- rhombohedral YNi$_2$SbO$_6$ (space group R3, #146): r2SCAN+U volume 11.5 Å³/atom
- rhombohedral BSeF (space group R3m, #160): r2SCAN+rVV10 mean on site force constant (B) 341 N/m, mean on site force constant (Se) 221 N/m, mean on site force constant (F) 233 N/m
- luzonite-type InGa3P4 (space group P-43m), electrons: HSE06 with spin–orbit coupling Seebeck coefficient at 600 K (doping 1e+18 per cm³) -446 μV/K, Seebeck coefficient at 600 K (doping 1e+19 per cm³) -279 μV/K, Seebeck coefficient at 600 K (doping 1e+20 per cm³) -198 μV/K, Seebeck coefficient at 600 K (doping 1e+21 per cm³) -98 μV/K
- half-Heusler DyNiSb: DFT (r2SCAN) strongest Raman line 174 cm-1, strongest Raman line percent of area 73, strongest Raman line efficiency 8200 ×10⁻⁹ per cm per sr, total Raman efficiency 11000 ×10⁻⁹ per cm per sr, mean electronic permittivity 16.80
- trigonal ordered Mg$_{0.125}$Cd$_{0.875}$O (space group P3m1, #156): DFT (r2SCAN) energy above hull 89 meV/atom, cohesive energy 3.38 eV/atom, density 6.23 g/cm³
- orthorhombic LiGaS$_2$ (space group Pna2$_1$, #33): DFT (r2SCAN) electronic permittivity 4.54, ionic permittivity 2.74, refractive index 2.13, birefringence 0.041, reflectance below the gap 0.131, electronic polarisability 10.4 Å³ per formula unit
- rhombohedral Al$_2$(CN$_2$)$_3$ (space group R$\bar{3}$c, #167): DFT (r2SCAN) strongest infrared line 2174 cm-1, strongest infrared line's intensity 6719 km/mol, total infrared intensity 13279 km/mol, highest polar longitudinal frequency 2310 cm-1
- tetragonal ordered Mg$_{0.5}$Hg$_{0.25}$Zn$_{0.25}$S (space group I$\bar{4}$2m, #121): DFT (r2SCAN) rms displacement at 298 K (Mg, c) 0.114 Å, rms displacement at 298 K (Mg, perpendicular to c) 0.113 Å, rms displacement at 298 K (Hg, c) 0.157 Å, rms displacement at 298 K (Hg, perpendicular to c) 0.135 Å, rms displacement at 298 K (Zn, c) 0.114 Å, rms displacement at 298 K (Zn, perpendicular to c) 0.113 Å